Compound; Case; Method; Remark; Isotropic hyperfine parameter a for ²⁷Al [MHz]; Axial part b of the aluminum-27 hyperfine interaction (A∥ = A_iso + 2b) [MHz]
aluminium nitride; S_{N}–Zr_{Al} pair, charge +1, spin 1/2, about Cs symmetry, nucleus: Al with 4 N at 1.86 to 1.96 Å, 2.84 Å from the atom with the most spin; r²SCAN on HSE06 geometries; the isotropic part lacks core polarization; 18.7; 0.52
alpha-aluminium oxide; Ca_{Al}–Si_{Al} pair, charge +2, spin 1, about C1 symmetry, nucleus: Al with 6 O at 1.80 to 2.15 Å, 5.86 Å from the atom with the most spin; PBEsol on HSE06 geometries; the isotropic part lacks core polarization; -7.08; 0.07